Simulation summary

r2SCAN gives CdMnO$_{2}$ [No. 166] (ε$_{biax}$ = +2.4% in the (0001) plane) a net moment of 1.25 μB per atom.
HSE06@PBE gives SiGeSeS3 [P1] a computed smallest direct gap of 3.169 eV.